trigonal scandium hafnium nitride Sc2Hf3N4 (space group P-3m1) by PBEsol -> average volume per atom 13 Å³/atom
tetragonal Sr4AuGa intermetallic (space group P4/mmm), (110) slab, film thickness 10.9 Å by r2SCAN -> work function 2.6 eV